Formula & Symmetry & Functional & Formation energy [eV atom⁻¹] \\
\hline
As4BeGeMnSi & No. 82 & SevenNet-l3i5 (machine-learned potential) & -0.08 \\